Computed values

According to MACE-MPA-0 (machine-learned potential), tetragonal ordered Hf$_{0.5}$Ti$_{0.5}$Li in P4mm has a lowest zone-centre optic mode frequency (negative when imaginary) of 124.0 1/cm.

According to r2SCAN, tetragonal RbSrSb in P4/nmm has a harmonic mean of the directional hole effective masses of 1.022 m0.